Formula; Symmetry; Method; Remark; Relative energy vs. the P-1 ordering with 50% heteroatomic pairs [meV/atom]
Cd2Ga2Sn3; P-1; HSE06; doubtful: it includes the strain energy of another functional's geometry; -0.003